DFT results

Task: estimate the r²SCAN+rVV10 result for 1T-GeTe2 in P-3m1.
Answer: formation energy per atom 0.05 eV atom⁻¹

Q: What does HSE give for NaTaF6 in Fm-3m?
A: The formation energy per atom is -3.37 eV atom⁻¹.

Q: What does HSE give for GaSbO4 in F-43m?
A: The formation energy per atom is -1.38 eV atom⁻¹.

Task: estimate the MACE-MPA-0 (machine-learned potential) result for BaMgCu2 in R-3m.
Answer: formation energy per atom -0.07 eV atom⁻¹

Q: What does LDA give for ReAgF6 in R-3 (remark: doubtful: it includes the strain energy of another functional's geometry)?
A: The formation energy per atom is -1.92 eV atom⁻¹.

Q: What does MS-PBEl give for BaRh2Ga in R-3m?
A: The formation energy per atom is -0.44 eV atom⁻¹.

Q: What does GGA-PBEsol give for Cd5SSe3Te in R3m?
A: The formation energy per atom is -0.53 eV atom⁻¹.

Task: estimate the r²SCAN+SOC result for V3Ag2 in I4/mmm.
Answer: formation energy per atom 0.16 eV atom⁻¹

Task: estimate the r²SCAN result for Zn6S3Te2Se in C2.
Answer: formation energy per atom -0.78 eV atom⁻¹

Task: estimate the GGA-PBEsol result for In2MnZnF6 in Fm-3m.
Answer: formation energy per atom -1.98 eV atom⁻¹

Q: What does HSE give for InGa5B2N8 in R3m?
A: The formation energy per atom is -0.29 eV atom⁻¹.

Q: What does MACE-MPA-0+D3(BJ) (machine-learned potential) give for Tl3BO3 in P6_3/m?
A: The formation energy per atom is -1.47 eV atom⁻¹.

Task: estimate the LDA result for SrIrAl4Si2 in P4/mmm.
Answer: formation energy per atom -0.58 eV atom⁻¹

Q: What does GGA-PBEsol give for Au2HgSnTe4 in I-42m?
A: The formation energy per atom is -0.07 eV atom⁻¹.

Task: estimate the r²SCAN result for MgAl2ZrO6 in P-3m1.
Answer: formation energy per atom -3.15 eV atom⁻¹

Task: estimate the r²SCAN result for BaAlBSnO6 in R3.
Answer: formation energy per atom -2.56 eV atom⁻¹